Computed values

Q: What does hybrid DFT (HSE06) give for Cu2TlGaSe4 (I-4, #82) (remark: doubtful: it includes the strain energy of another functional's geometry)?
A: The alloy formation enthalpy from the I-42d parent compounds CuGaSe2 and CuTlSe2 is 5.173 meV/atom.